Compound, Space group, Method, Result
UCoO4, Imma, r2SCAN+U, bulk modulus 115 GPa
Mn3Na2Cl8, R-3m, r²SCAN, calculated density 2.63 g/cm3; decomposition energy ΔEd (compound minus competing phases) -1 meV atom⁻¹; cohesive energy per atom 3.48 eV per atom
MoCaF6, P4/mnc, r2SCAN+U, atomic volume 18.3 Å3/atom
FeMn2ZnF8, Immm, PBE, atomic volume 12.9 Å3/atom
Ga2Ni2O5, C2/m, r2SCAN+U, E_form -1.75 eV per atom
TcSrO3, Pnma, r²SCAN, magnetization M 0.00 μB/atom
GaTi2, P6_3/mmc, r²SCAN, magnetization M 0.33 μB/atom
CoNiO4, P2/m, r2SCAN+U, E_form -0.76 eV per atom